We ran MS-B86bl on the (10-10) facet of Mg4Au3As (space group R-3m, no. 166) (thickness t = 5.3 Å) and found that its electronic density of states near the Fermi level (within about 0.2 eV) is 0.266 states/eV per atom.
We ran DFT-LDA on the (001) facet of MoPt2 (space group Immm, no. 71) (thickness t = 12.4 Å) and found that its electronic density of states near the Fermi level (within about 0.2 eV) is 0.836 states/eV per atom.